We ran r²SCAN+rVV10 on an O atom (in C4H10AlO4; bonded to O and Al) of the adsorbed product of the step O-AlMe(OiPr)* + O3 → O-Al(OiPr)(OOOMe)* (earlier: AlMe2(OiPr) monomer binds at O-H and loses Me as CH4) on α-cristobalite SiO2(101) with 4.9 single silanols per nm² (coverage 0.61 per nm²) (remark: the product may have lower forms) and found that its internuclear distance of the oxygen-oxygen bond is 1.41 Å, its bond distance R(O–Al) is 1.79 Å and its height relative to the topmost heavy atom of the surface before adsorption is 2.3 Å.